crystal, case, functional, remark, work function after adsorption [eV]
Ru(0001) surface with a 1/4 ML p(2×2) oxygen adlayer in hcp hollow sites, "reacted ClF3 (split into Cl (on Ru) and 3 × F (on Ru)), coverage = 0.99/nm2", r2SCAN on r2SCAN+rVV10 geometries, other products may be lower, 6.27